Computed values

gas-phase reaction Ti(NMe2)3(OAc) → Ti(NMe2)3 + OAc by a collision-limit estimate on PBE0-D3(BJ) (remark: not checked against measurements) → log10 of an upper bound on the high-pressure rate constant in s⁻¹ at 200 °C -30.5, log10 of an upper bound on the high-pressure rate constant in s⁻¹ at 300 °C -21.7, log10 of an upper bound on the high-pressure rate constant in s⁻¹ at 400 °C -15.5
layered hexagonal phase of GaN with a lutetium cation fraction of 8.33%, constrained to stay flat, epitaxially strained to the (0001) plane of the wurtzite phase at +1% biaxial strain, single Ga₄₄Lu₄N₄₈ SQS by r²SCAN+rVV10 → average Bader charge per Ga atom 1.69 e, average Bader charge per Lu atom 1.96 e, average Bader charge per N atom -1.71 e
GaLuPd in Pnma, No. 62, structure optimized with r2SCAN, axes chosen so that c > a > b by LAK + Boltzmann transport with a constant mean free path (remark: the same calculation in r2SCAN missed its lab check; may not be converged; so anisotropic that a polycrystal's value can lie far from the mean) → effective carrier density derived from the magnitude of the averaged Hall coefficient at 295 K 41.3 ×10²² cm⁻³, μ_Hall/ℓ (T = 295 K, MFP ℓ in nm) 0.109 cm2/V·s
surface reaction CH₃C(C)C(C)CH₃(ads) → 2 CH₃CC(ads) on Ru/Si-terminated RuSi(110) (CsCl structure) by optB88-vdW//rev-vdW-DF2 (remark: the same calculation in rev-vdW-DF2 missed its lab check) → barrier height from the adsorbed reactant to the transition state 1.82 eV
dissociative electron attachment to gas-phase MoOBr₂ yielding O⁻ and MoBr₂ by CCSD(T)//ωB97X-D3(BJ) (remark: not checked against measurements; some of this molecule's thresholds have a large triples correction) → thermochemical reaction threshold ΔE(0 K) 5.39 eV
H-covered silicon (001) surface with 2×1 periodicity, apart from the reaction site, containing one subsurface Ge atom just under the reaction site, reaction Cl* + H* → HCl(g) (recombinative desorption) at the two atoms of one dimer (Si-Cl and Si-H), 2.36 nm² surface cell by HSE06-D3(BJ)//r²SCAN+rVV10 (remark: not checked against measurements) → reaction energy to the separated products 3.01 eV
splitting of adsorbed Ta(NH)Cl₅ into adsorbed Ta(NH)Cl₄ and one chlorine adatom on the nitrogen-terminated (101̄1) plane of epsilon-phase TaN by harmonic transition-state theory on rev-vdW-DF2 (remark: this method missed its lab check on barriers; a bond is so stretched that an adsorbate may be little more than its pieces) → log10 of the reverse rate coefficient in s⁻¹ per surface site at 300 °C, for unit coverages of the reacting species -10.1
Y substituting for Hf at the 180° domain wall on (010) in ferroelectric orthorhombic (Pca2_1) Hf₀.₅Zr₀.₅O₂, sign change of the tetragonal order parameter at a locally Pbca wall, polar sheets in register, layer-by-layer cation order along c, charge -1 defect at (x, y, z) = (0, 0, 0) of the nonpolar parent cell, one every 53 Å² of wall, O crosses the metal plane during wall migration by PBEsol on r²SCAN+rVV10 geometries (remark: not checked against measurements) → DW migration barrier, defect-free, same wall area 0.729 eV